{"formula": "twin boundary on (32-51) in hcp Zr", "xc": "r2SCAN", "remark": "r2SCAN puts another bulk phase lower; may depend on the cell's size", "radius of the largest interstitial hole, to the nearest nucleus [Å]": 2.29}